When a freestanding sheet of Sb2SSeTe (R3m) (1 monolayer) is calculated with PBE+D3(BJ), the E_form is -0.13 eV atom⁻¹.